DFT results

When Hg₂BeTe₃ (Cmc2₁) is calculated with HSE06+D3, the HSE06 maximum zone-center phonon frequency without the non-analytical term correction is 482 cm^-1, the HSE06 IR intensity ratio I_max/ΣI is 23 %, the HSE06 integrated intensity of the strongest infrared band is 258 km/mol per formula unit, the total IR intensity per unit volume (HSE06) is 6.52 km/mol per Å³ and the HSE06 frequency of the most intense IR mode is 465 cm^-1.
We ran r2SCAN+rVV10 on NaW₃Te₃ (P6₃/m) and found that its crystallographic density Dx is 9.22 g/cm3, its decomposition energy (negative if stable) is 13 meV atom⁻¹, its E_coh is 5.12 eV/atom and its DOS at the Fermi level is 0.16 per eV per atom.
We ran r2SCAN+rVV10 on Bi2Nb3Te5 (R3m) and found that its lattice thermal conductivity along the a axis at 300 K from the Boltzmann transport equation with r2SCAN is 6.61 W/(m·K), its lattice thermal cond. κ_latt ∥ b (T = 300 K, r2SCAN, Boltzmann eq.) is 6.61 W/(m·K), its c-axis lattice thermal conductivity at 300 K from the Boltzmann transport equation with r2SCAN is 6.75 W/(m·K), its phonon mean free path at which the normalized cumulative κL reaches 0.5 (BTE with r2SCAN, T = 300 K) is 137.8 nm, its isotope-pure κph at T = 300 K, averaged over directions (BTE, r2SCAN) is 6.72 W/(m·K) and its r2SCAN BTE 4ph share of heat-carrying phonon scattering at T = 300 K is 1.4 %.
We ran r2SCAN+U on ilmenite-type NiMnO₃ and found that its decomposition energy (negative if stable) is -43 meV atom⁻¹.
When BIBO (bismuth triborate) is calculated with r2SCANh, of the electrons alone, at long wavelengths, the Δn is 0.155 and the refractive index n is 1.791. Measurements on it find a refractive index of 1.9518 (at 589 nm, greatest principal value).
We ran r²SCAN on a (101) slab of LiCo₃Ni₄Si₁₄ (Immm) (no spin) and found that its surface energy is 1.25 J/m^2.
When CoAuO2 (R-3m) is calculated with r2SCAN+U, the volume per atom is 11.0 Å^3/atom.
When Mg₂Cd₂Te₃Se (C2) is calculated with r2SCAN+rVV10, the phonon thermal conductivity κph in the direction where it is highest, from the Boltzmann equation with r2SCAN at 300 K is 4.14 W/(m·K).
When a (100) slab of RbMnHfF₇ (Cmcm) is calculated with r2SCAN+U, the surface energy is 0.44 J/m^2.
We ran r2SCAN+rVV10 on half-Heusler zirconium nickel tin (F-43m) and found that its crystallographic density Dx is 7.88 g/cm3, its decomposition energy (negative if stable) is -191 meV atom⁻¹ and its E_coh is 5.56 eV/atom. In the lab, ZrNiSn (F-43m) shows a density of 7.81 g/cm³ (MgAgAs type, X-ray density, X-ray powder diffraction).
We ran r2SCAN+rVV10 on InGe₂P (Pmn2₁) and found that its crystallographic density Dx is 5.03 g/cm3, its decomposition energy (negative if stable) is 38 meV atom⁻¹ and its E_coh is 3.72 eV/atom.
We ran PBEsol on Sc2B2N (R-3m) and found that its shear modulus μ is 182 GPa and its Young's modulus E is 419 GPa.
We ran r²SCAN on a (10-2) slab of ZnGaGeN₃ (P2₁) (remark: may be polar) and found that its surface energy is 1.75 J/m^2.
We ran r²SCAN on AlBN₂ (I-42d) and found that its volume per atom is 8.0 Å^3/atom.
We ran r2SCAN+rVV10 on germanium monohydride (GeH) (P-3m1) and found that its volume per atom is 17.1 Å^3/atom.
We ran HSE06 on Sr₂HgSn (Fm-3m) and found that its calculated band gap is 0.49 eV.
We ran r2SCANh on ZnTiO3 (P21/c) and found that its volume per atom is 10.1 Å^3/atom.
We ran ensemble Monte Carlo (on r2SCAN's valleys corrected by HSE06) on LiBeP (P6₃mc) and found that its electron drift velocity vd at E = 100 kV/cm is 1.09 10⁷ cm/s.
We ran r²SCAN on the (211) surface of ScOs2Ga (Fm-3m) and found that its surface energy is 1.56 J/m^2.
We ran r²SCAN on Fe₂AlSi (Fm-3m) (remark: the magnetic order is undecided) and found that its magnetic moment is 0.09 Bohr magnetons per atom.
We ran Boltzmann equation in the hybrid HSE06, with Si's mass set to 72.6 on PtSiS (Pca2₁) (temperature: 300, mass of: Si, mass: 72.6) and found that its wave-like tunneling fraction of κL at 300 K from the HSE06 Boltzmann transport equation with one element's atomic mass altered is 0.15 %, its four-phonon scattering fraction for heat-carrying phonons at 300 K (BTE, HSE06, one element's mass changed) is 2.8 %, its MFP above which phonons carry half of the heat at 300 K (HSE06 Boltzmann transport, mass of one element altered) is 197.5 nm, its a-axis lattice thermal conductivity at 300 K (BTE, HSE06, atomic mass of one element modified) is 32.43 W/(m·K), its BTE-calculated LTC along the b axis at 300 K using the HSE06 hybrid functional with one element assigned a different mass is 23.68 W/(m·K) and its κ_lat,c (300 K, BTE, HSE06, mass substitution on one element) is 36.47 W/(m·K).
We ran Boltzmann equation in r2SCAN+U on FeGeO3 (P-1) (temperature: 300) (remark: without scattering by spins) and found that its Tr(κph)/3 at 300 K from the phonon Boltzmann equation at the r2SCAN+U level is 10.70 W/(m·K), its lattice thermal conductivity κl along the lowest-conductivity direction, calculated with r²SCAN+U at 300 K is 5.80 W/(m·K) and its ratio of the largest to the smallest principal lattice thermal conductivity at 300 K in r2SCAN with a Hubbard U correction is 2.7.
We ran HSE06 on AlAsTe (Pnma) and found that its calculated smallest direct gap is 1.17 eV.
When Mg6VO7 (R-3) is calculated with r2SCAN+U, the magnetic moment is 0.00 Bohr magnetons per atom.